First-principles data

At the r2SCAN+rVV10 level, the 121Sb Mössbauer resonance in BaCdSb2 [I4/mmm] shows an average isomer shift relative to InSb of -0.58 mm/s.